Computed values

1. ZnInGaO4 (space group R3m, No. 160), Be atom occupying an In lattice site: HSE06 (remark: the host's gap may be too narrow; not checked against measurements) E(+/-) - E_VBM 1.08 eV, E_CBM - E(+/-) 1.96 eV
2. cobalt adatom on free-standing monolayer hexagonal BN: r2SCAN+rVV10 (remark: such values missed their lab check) E(+/0) - E_VBM 1.15 eV, (+1/0) charge transition level relative to the vacuum level -4.89 eV, acceptor ionization energy (0/-) 4.43 eV, (0/-1) charge transition level relative to the vacuum level -1.61 eV
3. baddeleyite-type HfO2, La atom occupying a Hf lattice site complexed with interstitial H, M_tot = 1 μ_B at q = +1, M_tot = 0 μ_B at q = 0, metastable state at q = 0: r²SCAN (remark: one charge would lose its carrier to a band; this method missed its lab check) E(+/0) - E_VBM -0.03 eV, donor ionization energy (+/0) 4.61 eV
4. AlN, N vacancy complexed with interstitial H, energetically preferred configuration in each charge state: HSE06 (remark: not checked against measurements) E(-/2-) - E_VBM 5.25 eV, pressure dependence of the (-1/-2) level above E_V, d(E_T − E_V)/dP 11 meV/GPa, pressure coefficient of the (-1/-2) transition level relative to the conduction band, as depth below the CBM 33 meV/GPa
5. an adatom of Al on free-standing monolayer 2H-MoSe2: r2SCAN+rVV10 with spin–orbit coupling (remark: depends on the cell's size; a carrier spreads over the cell; such values missed their lab check) E(+/0) - E_VBM 1.07 eV, donor ionization energy (+/0) 0.39 eV, (+1/0) charge transition level relative to the vacuum level -4.41 eV
6. 2H-MoS2, Bi atom occupying a S lattice site: G0W0@r2SCAN + r2SCAN+rVV10 relaxation energies (remark: spin-orbit coupling matters here, and is left out; not converged with the cell's size; not checked against measurements) acceptor ionization energy (0/-) 0.28 eV
7. wurtzite BeO (space group P63mc), Ru on Be's site: r2SCAN with HSE06 band edges (remark: less sure for a partly filled d or f shell; the host's gap may be too narrow) E(+/0) - E_VBM 4.01 eV, donor ionization energy (+/0) 5.56 eV, acceptor ionization energy (0/-) 5.71 eV, E_CBM - E(0/-) 3.86 eV, E(-/2-) - E_VBM 7.75 eV, E_CBM - E(-/2-) 1.82 eV
8. Ba interstitial in hydrogenated amorphous silicon carbonitride (a-SiCN:H, 39 at.% H), averaged over cells with only the lowest-energy site of each counted: r2SCAN+rVV10 on r2SCAN geometries (remark: not checked against measurements; the glass is a bond-switching model) E(2+/0) - E_VBM 1.55 eV